Calculated properties

| compound | symmetry | system | functional | remark | net spin magnetisation per cell [μ_B] | maximum spin magnetic moment on a single atom [μ_B] |
|---|---|---|---|---|---|---|
| high-pressure UO3 | - | Ta(U), 1-in-8 replacement | r²SCAN | - | 1 | 0.743 |
| trigonal ordered In0.625Ga0.375Se | P3m1, No. 156 | Zn(In) (site 5 of 5), 1-in-15 replacement | LDA | doubtful | 0.091 | 0.007 |